Calculated properties

BaSrSe2O6 [R-3, rhombohedral] (+1.5% [1-100] uniaxial strain) was studied in HSE06+BSE, where its electron–hole binding energy of the lowest direct excitonic state equals 1.294 eV, its lowest dipole-allowed exciton energy equals 4.543 eV and its refractive index n at 589 nm with electron-hole interaction equals 1.895.